DFT results

Q: What does HSE06 on r2SCAN+rVV10 geometries give for tetragonal (P42/nmc) HfO2 co-doped with 3.12 at.% Si and 3.12 at.% Ti (cation basis) (fully relaxed, single Hf30SiTiO64 SQS) (remark: not checked against measurements; the tetragonal cell is distorted, and is tetragonal only on average)?
A: The highest filled level relative to the polar Pca21 phase's (aligned at the anions) is -0.10 eV and the lowest empty level relative to the polar Pca21 phase's (aligned at the anions) is 0.34 eV.